compound, space group, system, method, result, experiment
InB2Sb3, Imm2, -, DFT-PBE, lattice constant a 3.954 Å; lattice constant b 12.08 Å; lattice constant c 5.833 Å; density 5.982 g/cm³; mean distance to the nearest neighbour 2.392 Å; shortest distance between two atoms 2.315 Å, -
zinc-blende GaP, F-43m, "(110) surface, 21.1 Å film", DFT-HSE06, theoretical band gap 1.71 eV, "bulk GaP (zincblende, F-43m): band gap = 2.25 eV (300 K)"